DFT results

CsNiCl3-type RbCoCl$_3$ | r2SCAN+U | E$_f$: -1.57 eV/atom
cubic Mn$_3$ZnN in Pm$\bar{3}$m | DFT (PBE) | largest site-resolved magnetic moment: 2.22 μ_B | J$_s$: 0.00 T | magnitude of the spin polarization at the Fermi level: 0.0 % | magnetic energy difference ΔE = E$_{other}$ − E$_{FM}$ (lowest-energy other order): -48 meV per magnetic atom; vs experiment: ordered moment 0.617 μB (cubic, for Mn, 4.2 K, Mn I site)
BaPt(CN)4 in C2/m | HSE06 hybrid DFT | theoretical E$_{gap}$: 4.98 eV
tetragonal LaAgAs$_2$ in P4/nmm | r2SCAN meta-GGA | total magnetic moment per atom: 0.00 μB/atom
tetragonal TlAuSe$_2$ in P4/mbm | HSE06 hybrid DFT | theoretical E$_{gap}$: 0.21 eV
cubic Mn$_7$VO$_{12}$ in F$\bar{4}$3m | r2SCAN meta-GGA | E$_f$: -2.08 eV/atom
tetragonal LuTiSi in P4/nmm, nonmagnetic calculation | r2SCAN meta-GGA | theoretical density: 7.17 g/cm³ | atomization energy per atom: 5.27 eV/atom | total DOS at the Fermi energy: 0.72 per eV per atom
rhombohedral Na$_2$Sr$_2$NCl$_3$ in R$\bar{3}$m | HSE06 hybrid DFT | theoretical direct gap E$_g$^dir: 3.01 eV